Compound  Method  Remark  κ$_{AF}$ at 100 K [W/mK]  κ$_{AF}$ at 150 K [W/mK]  κ$_{AF}$ at 200 K [W/mK]  κ$_{AF}$ at 250 K [W/mK]  κ$_{AF}$ at 400 K [W/mK]  κ$_{AF}$ at 500 K [W/mK]
melt-quenched amorphous Si:H (67 at.% Si and 33 at.% H, density 2.074 g/cm³)  r2SCAN+rVV10  a learned potential made the glass; this method failed its lab check; its conductivities tend to be low  0.340  0.433  0.490  0.526  0.579  0.594
melt-quenched amorphous Si$_{28.6}$Sr$_{4.3}$Ca$_{2.9}$O$_{64.3}$  r2SCAN+rVV10  a learned potential made the glass; this method failed its lab check; its conductivities tend to be low  0.401  0.549  0.652  0.726  0.861  0.911